When the Σ7(321)[-111] symmetric tilt GB of CsCl-type NiAl with P replacing Al (segregant areal density 3.26 nm^-2) is calculated with LAK + Landauer transport (remark: the same calculation in r2SCAN missed its lab check on pure metals' clean boundaries; may not be converged), the specific resistance added to the clean boundary's is 0.141 fΩ m², the specific resistance is 0.932 fΩ m², the mean electron reflection probability is 49.3 % and the Landauer conductance per area is 0.5290 ×10¹⁵ S/m².
When body-centered cubic Nb (r²SCAN geometry) is calculated with r²SCAN with spin–orbit coupling, the ballistic conductance per area (across the (001) plane) is 1.93 ×10¹⁵ S/m², the ballistic conductance per area (across the (110) plane) is 1.87 ×10¹⁵ S/m² and the ballistic conductance per area (across the (111) plane) is 1.87 ×10¹⁵ S/m².
When oxygen-vacancy–hydrogen complex near the interface of an amorphous Al$_{2}$O$_{3}$ film on amorphous InGaZnO$_{4}$ (0.4 Å from interface 2 on the amorphous Al$_{2}$O$_{3}$ side) is calculated with HISS (remark: one site in one model; includes a wider rearrangement of the stack; an unsure charge correction; a lower structure may be missing; the passivant doesn't stay bonded at the defect; not checked against measurements), the binding energy (positive if bound) relative to a free H atom (charge +2 before and after) is 1.81 eV, the binding energy (positive if bound) relative to a free H atom (Fermi level at the VBM of amorphous InGaZnO4) is 6.69 eV, the binding energy (positive if bound) relative to a free H atom (Fermi level at mid-gap of amorphous InGaZnO4) is 4.92 eV and the binding energy (positive if bound) relative to a free H atom (Fermi level at the CBM of amorphous InGaZnO4) is 3.14 eV.
When Al(C2H5)2(acac) adsorbed on Al-terminated θ-CuAl2(001) (acac: acetylacetonate) is calculated with r²SCAN+rVV10//rev-vdW-DF2 (remark: the same calculation in rev-vdW-DF2 missed its lab check), the adsorption energy (negative if bound) is -2.04 eV and the formation energy (against Al(s), CH4(g), H2O(g) and H2(g)) is 5.10 eV.
We ran ωB97M-V//r²SCAN+rVV10 with a CCSD(T) cluster correction on the etch step (*Si)3SiF + HF(g) + NH3(g) → (*Si)2SiF2 + *SiH + NH3(g) (HF breaking the Si-Si back bond, with NH3 as the proton's relay) on H-terminated Si(111) with one H per top-layer Si atom (surface unit cell of 1.15 nm²) (remark: r2SCAN+rVV10 missed its lab check on barriers; a higher saddle may lie on the way; the saddle covers only a later part of the step; the saddle covers only part of the step) and found that its reverse barrier (from the adsorbed products) is 1.65 eV.
We ran r2SCAN on a Ga atom (bonded to 4 O; 2.83 Å from the defect) at an O vacancy holding one H (charge +1; as H on metal; the missing O was bonded to 2 Ga and 1 Zn; nearest metals Ga at 1.8 Å, Zn at 2.0 Å, Ga at 2.8 Å, In at 2.9 Å and In at 3.4 Å) in amorphous InGaZnO$_{4}$ (remark: not checked against measurements; a learned potential made the glass; includes a lasting rearrangement of the glass; without the cell's charged background, about 0.2 eV higher per unit of positive charge; with the core hole its sign may differ) and found that its initial-state Ga 1s binding-energy shift (relative to its element's mean in the defect-free film) is 0.38 eV and its initial-state Ga 1s binding-energy shift (relative to the same atom without the defect) is 0.21 eV.
When gaseous CH2CO (10 Pa partial pressure, N$_{2}$ buffer gas at 100 Pa) is calculated with unimolecular rate theory on ωB97M(2)//PBE0-D3(BJ) (remark: the same calculation in ωB97M-V missed its lab check on main-group rates; faster routes may be missing; the fastest channel needs a change of spin, so may be far slower), the log10 of an upper bound on the total one-step unimolecular decomposition rate in s⁻¹ (100 °C) is -32.1, the log10 of an upper bound on the total one-step unimolecular decomposition rate in s⁻¹ (200 °C) is -22.6, the log10 of an upper bound on the total one-step unimolecular decomposition rate in s⁻¹ (300 °C) is -16.5 and the log10 of an upper bound on the total one-step unimolecular decomposition rate in s⁻¹ (400 °C) is -12.2.
When the point defect Ca$_{\mathrm{Si}}$ in 3C-SiC (q = -1, 1 unpaired spin, without phonon-carrier scattering) is calculated with PBEsol (partly with r²SCAN force constants) + T-matrix and Boltzmann transport (remark: the same calculation in r2SCAN missed its lab check on dopants that give free carriers; the defect's scattering is probably a little low; leaves out scattering by the defect's spin or reorientation; may not be converged in the phonon mesh; from a small supercell, whose images affect the defect strongly; sensitive to a small gap between the defect's levels), the threshold defect concentration (lowering the lattice thermal conductivity at 300 K by 10%) is 2.2e+18 cm⁻³ and the threshold defect concentration (lowering the lattice thermal conductivity at 300 K by 50%) is 4.2e+19 cm⁻³.
We ran r²SCAN+rVV10 on polar orthorhombic (Pca21) HfO$_{2}$ with Ba on 9.38% of the cation sites and compensating vacancies on 4.69% of the O sites (zero stress, one Hf$_{29}$Ba$_{3}$O$_{61}$ SQS supercell, coherent switching path through the t-phase) (remark: a more distorted form of the stress-free polar phase is lower; the tetragonal structure is no minimum here, so the path may pass by others) and found that its mean travel of the anions relative to the cations is 0.458 Å and its effective charge of an anion over its travel is -1.95 e.
We ran harmonic transition-state theory on rev-vdW-DF2 on the reaction Ti(CH$_{3}$)$_{2}$Cl$_{2}$* → Ti(CH$_{3}$)Cl$_{2}$* + CH$_{3}$* on Al-terminated γ-TiAl(110) (remark: this method missed its lab check on barriers) and found that its log10 of the forward rate constant in s⁻¹ (200 °C) is 6.4, its log10 of the forward rate constant in s⁻¹ (300 °C) is 7.7, its log10 of the forward rate constant in s⁻¹ (400 °C) is 8.6 and its log10 of the backward rate constant in s⁻¹ (300 °C, per site at unit coverages) is 9.4.
We ran scalar-relativistic r²SCAN on a single gas-phase pair of neutral He and Lu atoms (energetically lowest electronic state obtained) and found that its energy of the next electron configuration found above the lowest (1.4 Å apart) is 0.70 eV, its energy of the next electron configuration found above the lowest (1.5 Å apart) is 0.62 eV, its energy of the next electron configuration found above the lowest (1.6 Å apart) is 0.54 eV, its energy of the next electron configuration found above the lowest (1.8 Å apart) is 0.41 eV, its energy of the next electron configuration found above the lowest (2 Å apart) is 0.31 eV and its energy of the next electron configuration found above the lowest (2.2 Å apart) is 0.23 eV.
When cubic MgO (space group Fm-3m) (sheared along [001] on (110), cell otherwise free to relax) is calculated with RPBE (remark: the same calculation in r2SCAN missed its lab check; in r2SCAN an instability sets in before the peak), the ideal shear strength (first peak of the true stress) is 37.5 GPa.
We ran LAK on r²SCAN geometries on an O atom (bonded to 2 Ga and 1 Zn; to 2 Ga and 2 Zn without the defect; 2.26 Å from the defect) at an O vacancy holding two H (charge +2; as one H on metal and a hydroxyl; the missing O was bonded to 1 Ga and 3 Zn; nearest metals Ga at 1.9 Å, Zn at 1.9 Å, Zn at 2.1 Å, Zn at 2.8 Å and Zn at 3.3 Å) in amorphous Ga-Zn mixed oxide with a molar Ga-to-Zn ratio of 1:2 (remark: such values missed their lab check; a learned potential made the glass; the sign means little, as η is near 1) and found that its quadrupole coupling C_Q of ¹⁷O is 3.36 MHz.
We ran r²SCAN+rVV10 on the clean Ni(111) surface after uptake of 4.8 Cl atoms/nm² (surface unit cell of 0.62 nm²) (remark: its electronic state is in doubt) and found that its mean Bader charge before the modification (surface Ni bonded to 1 Cl of the added atoms) is -0.04 e, its mean Bader charge after the modification (surface Ni bonded to 1 Cl of the added atoms) is 0.14 e, its mean length of the intact back bonds to Ni before the modification (surface Ni bonded to 1 Cl of the added atoms) is 2.446 Å and its mean length of the intact back bonds to Ni after the modification (surface Ni bonded to 1 Cl of the added atoms) is 2.453 Å.
We ran rev-vdW-DF2//r²SCAN+rVV10 on the reaction Ru(EtCp)2 → C14H17Ru* + H* (by C-H scission, with the H going to the surface's N; Ru(EtCp)2 = bis(ethylcyclopentadienyl)ruthenium) on bare TiN(100) (1.16 nm² cell) (remark: r2SCAN+rVV10 missed its lab check on barriers; crowded by its periodic images) and found that its transition-state energy (relative to the separated reactants) is 0.16 eV.
We ran ωB97M-V/C-PCM//B3LYP-D4 on the aqueous oxidation of the Ge-H bond of Ge(SiH3)(OH)2-H (a cluster model of SiGe) by HO2⁻ (3 further explicit waters, etchant at 1 mol/L, one-step oxidation) (remark: this method missed its lab check; probably too high, as this functional overestimates saddles with a long O-O bond; ωB97M-V's barriers for Ge and SiGe are far above those from measured etch rates) and found that its Gibbs energy barrier at 25 °C (largest rise from the reactants or any minimum reached first) is 94.3 kJ/mol and its log10 of the Eyring rate per bond in s⁻¹ (25 °C, 1 mol/L of etchant) is -3.7.
We ran r2SCAN on cubic C (space group Fd-3m) (under uniaxial tension along [100], all other stress components relaxed) and found that its stiffness of the softest long-wavelength acoustic wave (at 30% tensile strain) is 22.3 GPa.
We ran ωB97X-D3(BJ) on gaseous V(O)Me3 (name: trimethyloxovanadium) and found that its Hirshfeld charge on the V atom is 0.52 e, its Hirshfeld charge on the O atom is -0.30 e and its Hirshfeld charge on each methyl ligand is -0.07 e.
We ran transition-state theory on HSE06-D3(BJ)//r²SCAN+rVV10 on the reaction [C2H5O]* + MoCl5 → Cl* + [C2H5O]MoCl4 at a full inhibitor layer of ethanol (bound by EtOH + OH* → C2H5O* + H2O; 4.7 per nm²), less one molecule per cell, on non-crystalline Ta$_{2}$O$_{5}$ with 4.7 surface OH groups per square nanometer (cell footprint 1.27 nm², gas pressure set to 10 Pa) (remark: not checked against measurements; from a constrained structure, not a true saddle; one patch of a glass that a learned potential made; the slab has a lower form; the top may be a constrained point on the way into the layer; with estimated vibrations) and found that its Arrhenius activation energy of the reaction from the adsorbed state (400 °C) is 0.79 eV, its log10 of the rate constant of the reaction from the adsorbed state in s⁻¹ (400 °C) is 6.7 and its log10 of the reaction probability per collision (400 °C) is -1.9.
We ran B2GP-PLYP-D3(BJ)//ωB97X-D3(BJ) on the gas-phase ion-pair formation e⁻ + ScCl3(PH3) → ScCl3⁻ + PH3⁺ + e⁻ (remark: not checked against measurements) and found that its thermochemical threshold energy at 0 K is 8.93 eV.
We ran ωB97M-V//ωB97X-D3(BJ) on RuO$_{4}$ + CH$_{3}$OH → RuO$_{3}$(CH$_{3}$O)(OH) (addition, gas phase) and found that its Eckart tunneling factor at the highest transition state (100 °C) is 2.2, its Eckart tunneling factor at the highest transition state (200 °C) is 1.6, its Eckart tunneling factor at the highest transition state (300 °C) is 1.4 and its Eckart tunneling factor at the highest transition state (400 °C) is 1.3.
When a Pca2_1 Hf$_{0.5}$Zr$_{0.5}$O$_{2}$ (011) slab in vacuum (8 cation layers) (polarization along the c axis, alternating Hf/Zr layers, NH$_{2}$⁻ added to the positive side and H⁺ to the negative side, 1 of each per 37 Å² surface cell) is calculated with r²SCAN+rVV10 (remark: not checked against measurements), the surface energy (mean of both faces, relative to the crystal and free NH3 at 0 K) is 1.53 J/m2, the energy relative to the bulk monoclinic (P21/c) phase and free NH3 at 0 K is 486.2 meV per cation and the energy of the crystal that it was cut from relative to the bulk monoclinic (P21/c) phase is 38.7 meV per cation.
We ran HSE06-D3//r²SCAN+rVV10 on HF on GaN(10-10) with each top-layer Ga capped by one F and each top-layer N by one H (associative (non-dissociative) adsorption at 1.01 nm⁻²) (remark: not checked against measurements) and found that its adsorption energy (negative if bound) is -0.53 eV.
We ran r²SCAN with spin–orbit coupling on NbGa3 (space group I4/mmm) (r2SCAN structure) and found that its ballistic conductance per area (across the (001) plane) is 0.126 ×10¹⁵ S/m², its ballistic conductance per area (across the (100) plane) is 0.121 ×10¹⁵ S/m², its ballistic conductance per area (across the (110) plane) is 0.119 ×10¹⁵ S/m², its ballistic conductance per area (across the (101) plane) is 0.127 ×10¹⁵ S/m² and its ballistic conductance per area (across the (111) plane) is 0.123 ×10¹⁵ S/m².